With DFT-r2SCAN, we obtain for an O atom (bonded to 1 In, 1 Ga and 1 Zn; 3.51 Å from the defect) at interstitial H (charge +1; as a hydroxyl; nearest metals Zn at 2.6 Å, Zn at 2.6 Å and In at 3.1 Å) in low-density amorphous InGaZnO$_4$ (4.75 g/cm³) (remark: not checked against measurements; a learned potential made the glass; without the cell's charged background, about 0.2 eV higher per unit of positive charge; with the core hole its sign may differ) a ΔE$_B$(O 1s, initial state) with respect to the pristine-film O average of -0.12 eV and an initial-state O 1s core-level shift (CLS) from the same atom's binding energy in the pristine structure of 0.49 eV.